DFT results

| Compound | Space group | Case | Theory | Remark | Result |
|---|---|---|---|---|---|
| YbHg2 | - | (11-20)-oriented film, about 10 Å thick, with Mg for the outermost Hg | DFT-r2SCAN | doubtful | N(E) within ~0.2 eV of E_F 0.742 states/eV per atom |
| MgAg2In | Fm-3m | - | MS-B86bl | - | N(E) within ~0.2 eV of E_F 0.204 states/eV per atom; Fermi velocity averaged over the Fermi surface 14.23 10⁵ m/s |
| Fe2MnGeN(100) surface | I4/mcm | 7.7 Å film | DFT-r2SCAN | not the ground state | N(E) within ~0.2 eV of E_F 0.571 states/eV per atom; spin polarization near the Fermi level -36.30 %; largest local magnetic moment (spin contribution) 3.428 μ_B |
| HfPdSi(010) surface | P21/m | 7.8 Å film | rev-vdW-DF2 | - | N(E) within ~0.2 eV of E_F 0.539 states/eV per atom |
| Hf3Ru2Pd | P4/mmm | - | DFT-HSE06 | - | N(E) within ~0.2 eV of E_F 0.504 states/eV per atom |
| Hf2Sb | I4/mmm | - | DFT-HSE06 | - | N(E) within ~0.2 eV of E_F 0.660 states/eV per atom; Fermi velocity averaged over the Fermi surface 3.506 10⁵ m/s |
| La2C2O | - | (010)-oriented film, about 9 Å thick (on the ordered crystal's own axes), with B for the outermost C | DFT-PBEsol | - | N(E) within ~0.2 eV of E_F 0.321 states/eV per atom |
| Mg4PtSi2(11-20) surface | R-3m | 11.0 Å film | r²SCAN+SOC | - | N(E) within ~0.2 eV of E_F 0.424 states/eV per atom |
| Hf3SiC(110) surface | Cmcm | 9.7 Å film | DFT-r2SCAN | - | N(E) within ~0.2 eV of E_F 0.548 states/eV per atom |
| FeCu2Al4 | I4/mmm | - | DFT-r2SCAN | - | N(E) within ~0.2 eV of E_F 0.458 states/eV per atom |
| Sc2IrPt(110) surface | P4/mmm | 4.5 Å film | WC | doubtful | N(E) within ~0.2 eV of E_F 0.655 states/eV per atom |
| Ir2Ni5Ga(110) surface | Fmmm | 10.4 Å film | DFT-r2SCAN | - | N(E) within ~0.2 eV of E_F 1.419 states/eV per atom |
| Cu2Al(10-10) surface | P-3m1 | 3.6 Å film | HISS | - | N(E) within ~0.2 eV of E_F 0.345 states/eV per atom |
| SrMgZnGe2(100) surface | I-4m2 | 8.8 Å film | r²SCAN+SOC | - | N(E) within ~0.2 eV of E_F 0.317 states/eV per atom |
| MgV4GaC2(11-20) surface | P-6m2 | 4.4 Å film | DFT-HSE06 | - | N(E) within ~0.2 eV of E_F 0.477 states/eV per atom |
| W5Mo4 | - | (100)-oriented film, about 9 Å thick, with Co for the outermost W | HSEsol+SOC | - | N(E) within ~0.2 eV of E_F 0.581 states/eV per atom |
| Zr4In2N(101) surface | I41/amd | 8.7 Å film | DFT-PBEsol | - | N(E) within ~0.2 eV of E_F 0.917 states/eV per atom |
| Ge2Si7C(11-20) surface | R3m | 7.5 Å film | DFT-r2SCAN | - | N(E) within ~0.2 eV of E_F 0.285 states/eV per atom |
| Mg5Pt2 | C2/c | (001) surface, 7.5 Å film | HISS | - | N(E) within ~0.2 eV of E_F 0.339 states/eV per atom |
| In8Sn3(110) surface | C2/m | 8.7 Å film | HISS | - | N(E) within ~0.2 eV of E_F 0.292 states/eV per atom |
| HfZrCSi | P4/mmm | (110) surface, 10.0 Å film | MS-B86bl | - | N(E) within ~0.2 eV of E_F 0.176 states/eV per atom |
| Ru2PtAl3(101) surface | P4/mmm | 5.7 Å film | r²SCAN+SOC | doubtful | N(E) within ~0.2 eV of E_F 0.607 states/eV per atom |
| CoPd3Ni4(100) surface | I4/mmm | 3.7 Å film | DFT-r2SCAN | - | N(E) within ~0.2 eV of E_F 1.033 states/eV per atom; spin polarization near the Fermi level -65.37 %; largest local magnetic moment (spin contribution) 2.196 μ_B |
| Zr2MnRh | - | (110) film, about 11 Å thick | HSE12 | - | N(E) within ~0.2 eV of E_F 0.403 states/eV per atom; spin polarization near the Fermi level -5.18 %; largest local magnetic moment (spin contribution) 3.911 μ_B |